Computed values

Task: estimate the Stillinger-Weber (force field) result for SSeZn2 [Ima2, No. 46].
Answer: E − E(R3m ordering) -0.715 meV atom⁻¹